Computed values

HSE06 hybrid DFT predicts that ZnSi [R3̄m] (remark: doubtful: it relaxed to a cell whose proportions differ from the given one's by over 8%) has a DOS near EF (about ±0.2 eV) of 0.305 states/eV per atom and an average band velocity magnitude at EF of 12.81 10⁵ m/s.
WC predicts that AgLaZnCa [P4mm] has a DOS near EF (about ±0.2 eV) of 0.824 states/eV per atom.